{"compound": "Nb in place of one Co atom in the top plane of the Co/Si-terminated CoSi2(110) surface", "method": "rev-vdW-DF2", "remark": "this method missed its lab check on pure metals", "formation energy of substitutional Nb on the Co site, referenced to solid Nb and ferromagnetic solid Co [eV]": 1.10}
{"compound": "amorphous HfO₂ surface at a coverage of 6.7 F atoms per nm²", "system": "O atom (bonded to H and C, and to Hf of the surface; donating an H bond to F) of intact adsorbed EtOH, surface coverage 0.84 nm⁻²", "method": "r²SCAN on r²SCAN+rVV10 geometries", "remark": "one small patch, and a learned potential made the glass; the surface is metastable, as it has a lower form; a bond of the surface opens", "ground-state QTAIM charge of O [e]": -1.24, "Bader atomic charge q(O) in the core-hole final state, hole charge counted [e]": -0.74, "adsorbate Bader electron gain in the core-hole state (overstates charge transfer)": 0.16}
{"compound": "α-cristobalite SiO₂(101) with a single-silanol density of 4.9 nm⁻²", "system": "band of the bend of SeH bonded to Hf (mixed with the torsion of OH bonded to Si; one mode per cell) at the reacting site after the step O-HfCl3* + H2Se → O-HfCl2(SeH)* + HCl (earlier: HfCl4 binds at O-H and loses Cl as HCl), 1.6 nm² supercell", "method": "r²SCAN+rVV10", "remark": "such values missed their lab check in r2SCAN+rVV10; the product may have lower forms; less sure, as it couples to atoms that were held", "vibrational frequency in the harmonic approximation [cm⁻¹]": 563, "ν̃_harm with H replaced by ²H [cm⁻¹]": 400}
{"compound": "Si", "space_group": "P63/mmc", "system": "N on Si's site at the I3 (T2) stacking fault on (0001), charge +1, relative to its site in the bulk", "method": "HSE06 on r²SCAN geometries (VASP)", "remark": "not checked against measurements", "relative energy of the site with local hexagonal stacking at a distance of 1.2 Å from the middle of the fault [eV]": -0.026, "E_site at d = 2.0 Å from the fault center (cubic layer) [eV]": -0.018, "E_site at d = 4.3 Å from the fault center (cubic layer) [eV]": -0.020}
{"compound": "gaseous ReH4", "system": "name: rhenium tetrahydride", "method": "binary-encounter-Bethe (BEB) theory on G0W0 levels//ωB97X-D3(BJ)", "remark": "not checked against measurements", "σ_max (total electron-impact ionization) [Å²]": 8.66, "electron energy E_max at peak ionization cross section [eV]": 62}
{"compound": "an O vacancy near the interface of SiO2 on Si3N4 (model 2)", "system": "3.2 Å into the amorphous SiO2 from interface 1, at a site bonded to 2 Si, Fermi level at the VBM of amorphous Si3N4, against O2 molecules", "method": "HSE06", "remark": "one site in one model; not checked against measurements", "formation energy (q = +2) [eV]": 5.53, "formation energy (q = +1) [eV]": 6.37, "formation energy (q = 0) [eV]": 5.70, "formation energy (q = -1) [eV]": 9.72}
{"compound": "zinc-blende InP", "space_group": "F-43m", "system": "Ga on P's site, charge -1, spin 1/2, about C1 symmetry, nucleus: In with 1 Ga at 2.52 Å and 3 P at 2.58 to 2.59 Å, 2.52 Å from the atom with the most spin", "method": "PBEsol on HSE06 geometries", "Voronoi atomic spin population ρ [electrons]": 0.005}
{"compound": "(111) surface of iridium with 25% of its fcc hollows occupied by oxygen in a 2×2 superstructure", "system": "C atom (in C7H9Ru; bonded to H, 2 C and Ru; one of 4 alike) of the adsorbed product of the step Ru(EtCp)2 → Ru(EtCp)* + EtCp*, surface coverage 0.98 nm⁻²", "method": "r²SCAN on r²SCAN+rVV10 geometries", "remark": "the product may have lower forms", "ground-state QTAIM charge of C [e]": -0.11, "Bader atomic charge q(C) in the core-hole final state, hole charge counted [e]": -1.24, "adsorbate Bader electron gain in the core-hole state (overstates charge transfer)": 0.84, "range of initial-state C 1s core-level shifts among like atoms (max − min) [eV]": 0.15}
{"compound": "cubic rhodium aluminide (RhAl)", "space_group": "Pm3̄m", "system": "Zr diffusion by exchange with a vacancy, Rh-site species + V_Rh pair, chemical-potential range cut off by elemental precipitation or spontaneous vacancies, stability against other compounds not imposed", "method": "PBEsol on r²SCAN geometries", "remark": "the same calculation in r2SCAN missed its lab check; may not be converged with the cell's size; an upper bound; diffusion in real samples may be far faster", "diffusion activation energy at the equilibrium vacancy concentration under Rh-rich conditions [eV]": 5.38, "diffusion activation energy at the equilibrium vacancy concentration under Al-rich conditions [eV]": 3.44}
{"compound": "antipolar Pbca phase of ZrO₂ with Mg and Nb substituted on 3.12% and 6.25% of the cation sites, respectively", "system": "relaxed lattice parameters and positions (zero stress), one Zr₂₉Nb₂MgO₆₄ SQS, no configurational averaging", "method": "LDA", "remark": "not checked against measurements", "relative energy with respect to the ferroelectric Pca2_1 phase [meV per formula unit]": -12.8}
{"compound": "antiferrodistortive strontium titanium trioxide", "system": "Ti-site vanadium, charge -1, spin 1, about C1 symmetry, nucleus: Ti with 6 O at 1.85 to 2.04 Å, 3.87 Å from the atom with the most spin", "method": "r²SCAN on HSE06 geometries", "remark": "hardly checked against measurements for such a metal; some of the distortion may be the host's own; in a test radical the isotropic part was over 25% off the all-electron value", "isotropic HFCC of titanium-47 [MHz]": 0.85, "axial component of the ⁴⁷Ti hyperfine tensor, (A∥ − a_iso)/2 [MHz]": -0.24}
{"compound": "3C-SiC", "space_group": "F-43m", "system": "Ag on Si's site, 3C polytype, charge +1, spin 1, about C3v symmetry, nucleus: Ag with 4 C at 2.13 to 2.14 Å, part of the defect, 2.13 Å from the atom with the most spin", "method": "PBEsol on HSE06 geometries", "remark": "transition-metal guests' couplings missed their lab check; the orbital term is left out, and may be large", "anisotropic ¹⁰⁷Ag hyperfine constant b (A_∥ = a + 2b) [MHz]": 9.75}
{"compound": "reaction Ni(CH2CHCH2)(Cp)* → Ni(CH2CHCH)(Cp)* + H* on Ni/Si-terminated NiSi(111) precovered with 4.3 I per nm²", "system": "1.16 nm² surface supercell", "method": "harmonic transition-state theory on optB88-vdW//rev-vdW-DF2", "remark": "the same calculation in rev-vdW-DF2 missed its lab check on clean surfaces' barriers; the layer rearranges into a higher form than its reference, and a lower one may exist; any barrier to entering the layer is left out; may be too fast, as any rise to the separated fragments isn't counted", "log10 of the reactive sticking coefficient at 300 °C, neglecting site blocking by the layer": -4.6}
{"compound": "proton-transfer transition state of the gas-phase ligand exchange HfI₄ + CH₃CH(CH₃)OH → Hf(CH₃CH(CH₃)O)I3 + HI", "system": "via the spin-singlet route", "method": "ωB97X-D3(BJ)", "r_Hf–I (breaking bond) [angstrom]": 3.11, "Mayer bond order of the scissile hafnium–iodine bond": 0.39, "r_H–O (breaking bond) [angstrom]": 1.50, "Mayer bond order of the scissile hydrogen–oxygen bond": 0.15, "Hf···O separation in the nascent bond [angstrom]": 1.97, "MBO of the forming Hf–O bond": 0.92}
{"compound": "amorphous gallium zinc oxide with an atomic Ga:Zn ratio of 5:1", "system": "O atom (bonded to 3 Ga; 3.74 Å from the defect) at interstitial H (charge +1; as a hydroxyl; nearest metals Ga at 2.4 Å, Ga at 2.4 Å, Ga at 2.5 Å, Ga at 2.9 Å and Zn at 3.1 Å)", "method": "r2SCAN", "remark": "such values missed their lab check; a learned potential made the glass", "oxygen-17 quadrupolar coupling C_Q [MHz]": 6.05, "quadrupole asymmetry parameter η": 0.83}
{"compound": "amorphous indium gallium oxide with an atomic In:Ga ratio of 1:5", "system": "Ga atom (bonded to 5 O; to 4 O without the defect; 2.37 Å from the defect) at interstitial H (charge -1; as a hydroxyl; nearest metals Ga at 2.4 Å, Ga at 2.7 Å, In at 2.7 Å, Ga at 2.8 Å and In at 3.2 Å)", "method": "r2SCAN", "remark": "not checked against measurements; a learned potential made the glass; it may ionize in a larger cell; metals trap two of the electrons, and in HSE06 such forms are almost never as stable as charge +1; without the cell's charged background, about 0.2 eV higher per unit of positive charge; with the core hole its sign may differ", "initial-state Ga 1s core-level shift (CLS) from the mean Ga binding energy in the defect-free film [eV]": -0.14, "initial-state chemical shift of the Ga 1s XPS binding energy from the same atom's defect-free value [eV]": 0.09}
{"compound": "amorphous In-Zn oxide (In:Zn = 5:1)", "system": "O atom (bonded to 3 In and 1 Zn; 3.00 Å from the defect) (the lower in coupling of 2 such) at an O vacancy (charge +2; the missing O was bonded to 1 In and 2 Zn; nearest metals In at 2.2 Å, Zn at 2.3 Å, Zn at 2.5 Å, In at 3.2 Å and In at 3.7 Å)", "method": "LAK on r²SCAN geometries", "remark": "such values missed their lab check; a learned potential made the glass", "oxygen-17 quadrupolar coupling C_Q [MHz]": 1.81}
{"compound": "amorphous In-Ga-Zn oxide (In:Ga:Zn = 2:1:1)", "system": "In atom (bonded to 6 O; 3.67 Å from the defect) at an O vacancy (charge 0; the missing O was bonded to 1 In and 2 Ga; nearest metals In at 1.6 Å, Ga at 1.7 Å, Ga at 2.2 Å, Zn at 3.4 Å and Zn at 3.5 Å)", "method": "r2SCAN", "remark": "not checked against measurements; a learned potential made the glass; with the core hole its sign may differ", "initial-state In 1s core-level shift (CLS) from the mean In binding energy in the defect-free film [eV]": -0.34, "initial-state chemical shift of the In 1s XPS binding energy from the same atom's defect-free value [eV]": -0.06}
{"compound": "amorphous In-Ga-Zn oxide (In:Ga:Zn = 3:2:1)", "system": "O atom (bonded to 2 In and 2 Ga; 3.27 Å from the defect) at interstitial H (charge -1; as a hydroxyl; nearest metals Ga at 2.3 Å, Zn at 2.6 Å, In at 2.7 Å, Ga at 2.7 Å and Ga at 3.0 Å)", "method": "LAK on r²SCAN geometries", "remark": "such values missed their lab check; a learned potential made the glass; it may ionize in a larger cell; metals trap two of the electrons, and in HSE06 such forms are almost never as stable as charge +1", "oxygen-17 quadrupolar coupling C_Q [MHz]": 2.72}
{"compound": "unmodified TiN (100) surface", "system": "ordered monolayer of the phosphonic acid C12H24F3O3P (R-PO(OH)2 → RPO3H* + ½ H2, R = 12,12,12-trifluorododecyl)", "method": "rev-vdW-DF2", "remark": "this kind of calculation missed its lab check", "packing density with the lowest energy per molecule among 3.2, 3.74 and 4.48 [molecules/nm²]": 4.48}
{"compound": "H-covered GaN(0001), with one Mg atom in the nearest like top site that isn't bonded to the site", "system": "reaction H* + H* → H2(g) (recombinative desorption) at two neighbouring top atoms (Ga-H and Ga-H), θ(H) = 3/4, in-plane cell area 1.05 nm²", "method": "RPBE//r²SCAN+rVV10", "remark": "r2SCAN+rVV10 missed its lab check on barriers; a higher saddle may lie on the way; other bonds change too; the saddle covers only a later part of the step; the saddle covers only part of the step; the surface rearranged as it relaxed", "E_a,rev (from adsorbed products) [eV]": 0.91}
{"compound": "clean Si0.25Ge0.75(001)-2×1", "system": "band of the bend of SiH bonded to two Ge and Si (the lower in wavenumber of 2 such; one mode per cell) at the reacting site after the step BH3(g) → BH2* + H* (at the two atoms of one dimer (bare Si and bare Si)), 2.5 nm² cell", "method": "rev-vdW-DF2", "remark": "not checked against measurements; the product may have lower forms", "IR intensity per cell with the field normal to the surface [km/mol]": 0.2}
{"compound": "the transition state of the gas-phase ligand exchange VOCl3 + Al(C2H5)3 → VO(C2H5)Cl2 + Al(C2H5)2Cl", "system": "singlet path, step 1 of 2", "method": "ωB97X-D3(BJ)", "vanadium–chlorine distance for the bond that the reaction cleaves [angstrom]": 2.12, "Mayer bond order for the vanadium–chlorine bond that undergoes cleavage in the reaction": 1.19, "aluminum–carbon distance for the bond that the reaction cleaves [angstrom]": 2.01, "Mayer bond order for the aluminum–carbon bond that undergoes cleavage in the reaction": 0.86, "vanadium–carbon distance for the bond that the reaction forms [angstrom]": 3.03, "Mayer bond order of the V–C bond formed in the reaction": 0.19}
{"compound": "MFM capacitor at 0 V (ferroelectric: Pca21 ZrO₂ (111), both electrodes: V (111))", "system": "6 cation layers thick, bcc V strained to match the film, single domain with abrupt interfaces, polarization relative to cubic fluorite", "method": "PBEsol on r²SCAN+rVV10 geometries", "remark": "the same calculation in r2SCAN+rVV10 missed its lab check; an electrode reconstructed; includes any change in the interface's bonding", "electron barrier change ΔΦ_n upon polarization switching (away from the electrode minus toward it) [eV]": -0.13}